First-principles data

HSE12 predicts that the NiPtF2(11-20) surface [R-3m, rhombohedral] (film 8.4 angstroms in thickness) has a calculated energy band gap of 0.00 eV.
PBEsol+DMFT gives the PdMnSrAs2(100) surface [I-4m2, tetragonal] (film 8.3 angstroms in thickness) a calculated energy band gap of 0.00 eV.
DFT-HSE06 gives K5CsS6 [Amm2, orthorhombic] a calculated energy band gap of 2.58 eV.
DFT-PBEsol predicts that Pt3Hf2Cd2 [Cm, monoclinic] (remark: doubtful: it relaxed to a cell whose proportions differ from the given one's by over 8%) has a calculated energy band gap of 0.00 eV.
DFT-PBEsol predicts that TiAl2 [Pmmn] has a calculated energy band gap of 0.00 eV.
DFT-PBEsol predicts that cadmium sulfide (CdS) [Cm, monoclinic] has a calculated energy band gap of 1.03 eV. In the lab, CdS (hexagonal) shows a band gap of 2.5 eV (direct, bulk).
DFT-PBEsol gives FeSr2BaO5 [Immm, orthorhombic] a calculated energy band gap of 0.00 eV.
DFT-r2SCAN gives melilite-type CuBa2Ge2O7 a calculated energy band gap of 1.08 eV.
HSEsol gives the CuTiHf(001) surface [P4/nmm, tetragonal] (film 10.6 angstroms in thickness) a calculated energy band gap of 0.00 eV.
HISS predicts that the (110) surface of CaPd2Sb [Pnma] (7.8 Å film) has a calculated energy band gap of 0.00 eV.
DFT (LDA) predicts that the (10-11) surface of GeSi5 [R32] (11.1 Å film, hydrogen-capped) has a calculated energy band gap of 1.17 eV.
DFT-HSE06 gives a film with its surfaces parallel to the (100) planes of potassium cuprate(III) (KCuO2) (~9 Å thick, outermost K replaced by Rb) a calculated energy band gap of 2.55 eV.
DFT-PBEsol predicts that a free-standing 2D crystal of ordered Sb2S0.5Te2.5 [Cm, monoclinic] (1-layer) has a calculated energy band gap of 0.62 eV.
WC predicts that the ordered InP0.2As0.8(100) surface [I4/mmm, tetragonal] (film 7.9 angstroms in thickness) has a calculated energy band gap of 0.00 eV.
DFT-PBEsol gives GaHf4GeB2 [Amm2, orthorhombic] a calculated energy band gap of 0.00 eV.
DFT-r2SCAN predicts that the Ni4Co3V(100) surface [I4/mmm, tetragonal] (film 6.9 angstroms in thickness) (remark: doubtful) has a calculated energy band gap of 0.00 eV.
rev-vdW-DF2 predicts that the ordered Hf0.5Zr0.5Ge(010) surface [Pmc21, orthorhombic] (film 10.7 angstroms in thickness) has a calculated energy band gap of 0.00 eV.
DFT-PBEsol predicts that Al3Co2W3 [P-62m, hexagonal] has a calculated energy band gap of 0.00 eV.
TASK predicts that the (100) surface of SrMgSi [Pnma] (7.7 Å film) has a calculated energy band gap of 0.86 eV.
DFT-HSE06 predicts that the AlGa2In2Sb5(100) surface [I-4m2, tetragonal] (film 6.7 angstroms in thickness) has a calculated energy band gap of 0.48 eV.
DFT-PBEsol gives Bi2Ti6P [P-62m, hexagonal] a calculated energy band gap of 0.00 eV.
DFT-HSE06 predicts that the (10-10) surface of Pd2Ag7 [P-31m] (4.3 Å film) has a calculated energy band gap of 0.00 eV.
WC gives the Ga2IrSc(001) surface [P21/m, monoclinic] (film 9.6 angstroms in thickness) a calculated energy band gap of 0.00 eV.
DFT-r2SCAN predicts that the MnBiSe3(100) surface [P21/m, monoclinic] (film 12.0 angstroms in thickness) has a calculated energy band gap of 0.00 eV.
TPSS gives Hg3CdSTe3 [Pmm2, orthorhombic] a calculated energy band gap of 0.00 eV.
HSE03 gives the (110) surface of Ta2CN [Cmc21] (8.2 Å film) a calculated energy band gap of 0.00 eV.
DFT-r2SCAN predicts that Pt3NiSi8 [Pm-3m, cubic] has a calculated energy band gap of 0.00 eV.
vdW-DF3-opt2 predicts that CdNa2SiSe4 [I-42m, tetragonal] has a calculated energy band gap of 1.72 eV.
HSE12 predicts that the InAuHf(110) surface [I4/mmm, tetragonal] (film 4.8 angstroms in thickness) has a calculated energy band gap of 0.00 eV.
v2-sregTM gives spinel Sn3N4 [Fd-3m] a calculated energy band gap of 0.72 eV. Experiment gives it a band gap of 1.55 eV (γ, spinel).
DFT-r2SCAN predicts that AlRhFeHf [F-43m, cubic] has a calculated energy band gap of 0.29 eV.
DFT-HSE06 predicts that the Sc6SiSe3S2(010) surface [C2/m, monoclinic] (film 16.8 angstroms in thickness) has a calculated energy band gap of 0.00 eV.